Compound; Symmetry; System; Functional; Remark; Energy relative to the unstrained structure [meV per atom]; avg. in-plane stress (+ = tension) [GPa]
4H-zinc monosulfide; -; (10-10)-plane biaxial strain: -0.8%; Stillinger-Weber (force field); -; 0.810; -0.846
ZB indium monophosphide; -; (001)-plane biaxial strain: +1%; PBE; -; 1.368; 0.827
rhombohedral Co2Mn3O5; R-3m, #166; (11-20)-plane biaxial strain: -2.25%; rigid-ion Morse (force field); -; 9.356; -6.601
body-centered tetragonal indium metal; -; (001)-plane biaxial strain: +1.5%; PET-OMAD-S (machine-learned potential); doubtful; 0.228; 0.099